Computed values

TaMn4Mo5 (P4/mmm)
functional: WC
mean density of states in a window of roughly ±0.2 eV centred on E_F: 1.165 states/eV per atom
spin polarization around the Fermi energy: 52.50 %
maximum atom-resolved spin moment: 1.701 Bohr magnetons